{"compound": "La2CrMoO8", "space_group": "C2", "method": "DFT-r2SCAN", "remark": "doubtful", "largest on-site spin moment [Bohr magnetons]": 1.613}
{"compound": "FeCuC5N6O", "space_group": "I4mm", "method": "DFT-PBEsol", "largest on-site spin moment [Bohr magnetons]": 0.651}
{"compound": "FeSbO4", "space_group": "Cmmm", "method": "HISS", "largest on-site spin moment [Bohr magnetons]": 4.274}
{"compound": "KLa2FeO6", "space_group": "R-3", "method": "DFT-HSE06", "largest on-site spin moment [Bohr magnetons]": 2.807}
{"compound": "CsNdS2", "space_group": "P63/mmc", "system": "+1.5% isotropic strain within the (0001) plane", "method": "DFT-PBEsol", "largest on-site spin moment [Bohr magnetons]": 2.917, "strain energy E_s [meV atom⁻¹]": 2.957, "average in-plane normal stress (+ tensile, − compressive) [GPa]": 1.156}
{"compound": "BaSr2NiO4", "space_group": "C2/c", "method": "DFT-r2SCAN", "largest on-site spin moment [Bohr magnetons]": 1.371}
{"compound": "KFe2IO6", "space_group": "R3", "method": "DFT-r2SCAN", "largest on-site spin moment [Bohr magnetons]": 3.853}
{"compound": "Cs2RuClBr5", "space_group": "I4mm", "method": "DFT-r2SCAN", "largest on-site spin moment [Bohr magnetons]": 1.481}
{"compound": "BiCrF6", "space_group": "R-3", "method": "PBEsol+SOC", "largest on-site spin moment [Bohr magnetons]": 2.784, "largest absolute orbital contribution to an atom's magnetic moment [Bohr magnetons]": 0.056}
{"compound": "AuCrSe2", "space_group": "R3m", "method": "r²SCAN+rVV10", "largest on-site spin moment [Bohr magnetons]": 3.032}
{"compound": "Ba2ErSbO6", "space_group": "Fm-3m", "method": "DFT-HSE06", "largest on-site spin moment [Bohr magnetons]": 2.955}
{"compound": "EuFCl", "space_group": "P4/nmm", "method": "PBEsol+SOC", "largest on-site spin moment [Bohr magnetons]": 6.640, "largest absolute orbital contribution to an atom's magnetic moment [Bohr magnetons]": 0.053}
{"compound": "CaRuO4F", "space_group": "C2/m", "method": "DFT-HSE06", "largest on-site spin moment [Bohr magnetons]": 0.435}
{"compound": "iron(III) tantalate", "space_group": "I-4m2", "system": "-3.6% (001) biaxial strain, out-of-plane dimension fixed", "method": "r²SCAN0", "largest on-site spin moment [Bohr magnetons]": 4.214, "lab value": "unstrained FeTaO4 (P42/mnm): ordered moment 2.96 μB (for Fe, 77 K)"}
{"compound": "AuCrS2", "space_group": "R-3m", "method": "PBEsol+U", "largest on-site spin moment [Bohr magnetons]": 2.937}
{"compound": "CsOsF6", "space_group": "R-3m", "system": "+1.2% shear strain between [1-100] and [11-20]", "method": "DFT-HSE06", "largest on-site spin moment [Bohr magnetons]": 1.727, "strain energy E_s [meV atom⁻¹]": 0.056, "shear component of the stress tensor [GPa]": 0.079}